Within optB86b-vdW, thallium lutetium fluoride (TlLuF6) in No. 38 is found to have an average volume per atom of 12 Å3/atom.